Computed values

HgIrF6 (R-3, rhombohedral) by HSE -> calculated band gap 1.98 eV